Computed values

reaction CHCHCHCH(C)O* + O* → CHCCHCH(C)O* + OH* on the Mo(111) surface | harmonic transition-state theory on r2SCAN+rVV10//rev-vdW-DF2 (remark: the same calculation in rev-vdW-DF2 missed its lab check on barriers) | log10(kf/s⁻¹) at 200 °C, per site at unit coverages -3.0 | log10(kf/s⁻¹) at 300 °C, per site at unit coverages -0.1 | log10(kf/s⁻¹) at 400 °C, per site at unit coverages 1.9 | log10(k_rev/s⁻¹) at 300 °C, per site at unit coverages 4.6
reaction H2O* + O* → 2 OH* on Ru(0001) precovered with 11.8 O per nm², 1.02 nm² cell | harmonic transition-state theory on rev-vdW-DF2 (remark: this method missed its lab check on clean surfaces' barriers; the layer rearranges into a higher form than its reference, and a lower one may exist) | log10(kf/s⁻¹) at 200 °C, per site at unit coverages 4.6 | log10(kf/s⁻¹) at 300 °C, per site at unit coverages 6.0 | log10(kf/s⁻¹) at 400 °C, per site at unit coverages 6.9
reaction RhCp(CO)2* + O* → Rh(cyclo[CCHCHCHCH])(CO)2* + OH* on Rh(111) precovered with 10.2 O per nm², 1.57 nm² cell | harmonic transition-state theory on r2SCAN+rVV10//rev-vdW-DF2 (remark: the same calculation in rev-vdW-DF2 missed its lab check on clean surfaces' barriers; the slab's lower magnetic state isn't used; may be too fast, as any rise to the separated fragments isn't counted) | log10(kf/s⁻¹) at 200 °C, per site at unit coverages -5.3 | log10(kf/s⁻¹) at 300 °C, per site at unit coverages -2.1 | log10(kf/s⁻¹) at 400 °C, per site at unit coverages 0.1